Calculated properties

Within DFT (r2SCAN), Ta on Ru's site at the antiphase boundary on (112) in ruthenium aluminide [No. 221] (R = 1/2[11-1], after in-plane sliding away from the ideal structure) is found to have a Bader charge of Ta at the site nearest the fault plane of 0.77 e, a nearest-neighbor distance of Ta on the site nearest the fault plane of 2.495 Å, a Bader charge of Ta far from the fault of 0.77 e, a d_NN(Ta) far from the fault of 2.739 Å and a relaxation volume at a bulk-like site far from the fault plane of 7.1 Å3.